Simulation summary

crystal  system  theory  N(E) within ~0.2 eV of E_F [states/eV per atom]
SrIrIn2  (001) film, about 8 Å thick, with Al for the outermost In  LDA  0.492